compound, symmetry, system, method, remark, result
HfF4 (100) surface, -, "ligand transfer F* + Ti(NMe2)4 → NMe2* + TiF(NMe2)3, which hands NMe2 to a top Hf atom (originally bonded to 6 F), 1.52 nm^2 surface supercell", transition-state theory on rev-vdW-DF2//r²SCAN+rVV10, r2SCAN+rVV10 missed its lab check on barriers; a higher saddle may lie on the way; a lower path may exist; the products lie above the transition state, "log10 k_ads→TS (s⁻¹) at 150 °C, adsorbed state as reactant 11.1; log10 k_ads→TS (s⁻¹) at 250 °C, adsorbed state as reactant 11.5; log10 k_ads→TS (s⁻¹) at 350 °C, adsorbed state as reactant 11.7"
gaseous TeMe(OtBu), -, name: (tert-butoxo)(methyl)tellurium, binary-encounter-Bethe (BEB) theory on Hartree-Fock orbitals with an ωB97M-V threshold, this method missed its lab check, peak total electron-impact ionisation cross-section 19.7 Å²
supported Mg_4 cluster on bare GaN(10-10), -, "minimum-energy configuration found, non-reacted with the surface", rev-vdW-DF2, the same calculation in r2SCAN+rVV10 missed its lab check, "per-atom energy with the bulk metal as zero -0.23 eV; mean adsorption energy per atom relative to free atoms (positive = exothermic) 1.60 eV; E_2 + E_2 − E_N (adsorbed clusters, N the total number of atoms) 0.36 eV"
amorphous 2:3:1 indium-gallium-zinc oxide, -, "Zn atom (bonded to 4 O; 2.49 Å from the defect) at an O vacancy (charge +2; the missing O was bonded to 2 Ga and 1 Zn; nearest metals Ga at 1.7 Å, Ga at 2.3 Å, Zn at 2.5 Å, Ga at 3.4 Å and Zn at 3.7 Å)", DFT-r2SCAN, such values missed their lab check; a learned potential made the glass; includes a lasting rearrangement of the glass, ⁶⁷Zn quadrupole coupling constant (C_Q) -21.7 MHz; EFG asymmetry parameter η 0.66
diamond cubic Si, Fd-3m, "Ge on Si's site next to S on Si's site, charge +1, spin 1/2, about C3v symmetry, nucleus: S with 3 Si at 2.34 Å, part of the defect, 2.87 Å from the atom with the most spin", r²SCAN on HSE06 geometries, -, ³³S quadrupolar coupling constant C_Q 14.7 MHz; local spin population from Voronoi analysis 0.052 electrons
bixbyite In2O3, -, "Mn-for-In substitution, on In bonded to 6 O at 2.18 Å on average, magnetization 3 μB per cell at charge +1 and 4 μB per cell at charge 0, not the lowest-energy form at charge 0", DFT-r2SCAN, "one charge would lose its carrier to a band; from an extrapolated curve; such barriers missed their lab check, and real ones can be far lower", electron capture barrier from Marcus theory (initial charge state +1) 0.34 eV
HfZrO4, Pc, "Ga on Hf's site next to Ga on Hf's site, polar orthorhombic phase, Hf and Zr in alternate (001) planes, charge -1, spin 1/2, about C1 symmetry, nucleus: O with 1 Ga at 1.90 Å and 1 Zr at 2.19 Å, with the most spin", DFT-HSE06, this charge is never the stable one, principal component of A(¹⁷O) with the smallest absolute value 63.7 MHz; intermediate-magnitude principal value of the ¹⁷O hyperfine tensor 64.6 MHz; principal component of A(¹⁷O) with the largest absolute value -267 MHz; core-polarization contribution to the ¹⁷O isotropic hyperfine coupling constant 95.4 MHz
"Si0.5Ge0.5(100)-2×1 with one H per dimer atom, post-adsorption of 3.3 HCl/nm²", -, 1.23 nm^2 surface supercell, r²SCAN+rVV10, "a rebuilt layer, which a real surface needn't reach; one random arrangement of the alloy", "mean net atomic charge (Bader) before modification, surface Ge that gains 1 added H neighbors 0.09 e; q_Ge from Bader analysis, averaged over surface Ge with 1 bonded added H, after modification 0.45 e; mean length of the intact back bonds to Ge, Si before the modification (surface Ge bonded to 1 H of the added atoms) 2.412 Å; mean length of the intact back bonds to Ge, Si after the modification (surface Ge bonded to 1 H of the added atoms) 2.385 Å"
NaCl-type Al0.75Sc0.25N with 4.17% Ca and 4.17% Hf substitution on the cation sublattice, -, "zero stress, one Al32Sc12Hf2Ca2N48 special quasirandom structure (SQS)", DFT-r2SCAN, the same calculation in r2SCAN+rVV10 missed its lab check, energy above the wurtzite phase 187.4 meV per formula unit
"a-Si2N2O with 1.7 NH2/nm², 3.4 OH/nm² and 3.4 NH/nm²", -, "O atom (in O2; bonded to O; accepting an H bond from N) of reacted O3 (split into O2 (on Si) and H2NO (with NH2 from the slab, with no bond to the surface)), 0.85 nm⁻² coverage", r²SCAN ΔSCF on r²SCAN+rVV10 geometries, "not checked against measurements; one small patch, and a learned potential made the glass; the surface is metastable, as it has a lower form; other products may be lower; less sure, as electrons probably drifted into a level that the hole pulls down", "O 1s CLS vs. O bonded to 2 O in gas-phase O3 -10.28 eV; final-state relaxation contribution to the O 1s core-level shift, referenced to O bonded to 2 O in the free O3 molecule -3.19 eV"
"NbBr5* → NbBr4* + Br* on Cl-precovered, Si-terminated NbSi2(10-12) (7.8 Cl/nm²)", -, cell cross-section 1.53 nm^2, r²SCAN+rVV10//rev-vdW-DF2, "the same calculation in rev-vdW-DF2 missed its lab check on clean surfaces' barriers; the layer has a lower arrangement that the search missed; the surface itself rearranges; the layer rearranges into a higher form than its reference, and a lower one may exist; any barrier to entering the layer is left out", TS energy vs. gas-phase reactant -0.20 eV
alpha-AlF3(11-20), -, "ligand transfer F* + BCl3 → Cl* + BFCl2, which hands Cl to a top Al atom (originally bonded to 5 F), 1.39 nm^2 surface supercell", HSE06-D3(BJ)//r²SCAN+rVV10, not checked against measurements, "adsorption energy of the reactant in the initial state, negative when bound -1.20 eV; ΔE_rxn (separated reactants → separated products) -0.36 eV; energy of the adsorbed product state with respect to the separated reactants -0.93 eV; product desorption energy 0.57 eV"